Calculated properties

compound	space group	theory	bulk elastic modulus [GPa]	measured
K$_2$SnF$_6$	Fm-3m, cubic	DFT (PBEsol)	17	-
AlB2-type VB2	P6/mmm	DFT (PBEsol)	299	bulk modulus 322 GPa
CdGeO$_3$ ilmenite	R-3, rhombohedral	DFT (PBEsol)	166	-
cubic RuTe$_2$	-	PET-OMAD-S (machine-learned potential)	111	-
YScIn$_2$N$_4$	R3m, rhombohedral	DFT (PBEsol)	183	-
Zr$_2$Fe	I4/mcm, tetragonal	PET-OMAD-S (machine-learned potential)	117	-
ordered Cd$_{0.25}$Hg$_{0.75}$Te	P-43m, cubic	PET-OMAD-S (machine-learned potential)	38	-
Ru$_3$Ir	Pm-3m, cubic	DFT (PBEsol)	359	-
ordered Ge$_{0.75}$Sn$_{0.25}$	P-4m2, tetragonal	DFT (PBEsol)	59	-
α-LiBi	-	r2SCAN meta-GGA	38	-
B2 ScRu	Pm-3m, cubic	DFT (PBEsol)	157	-
ordered AlSb$_{0.25}$As$_{0.75}$	I-42m, tetragonal	GFN1-xTB (tight binding)	69	-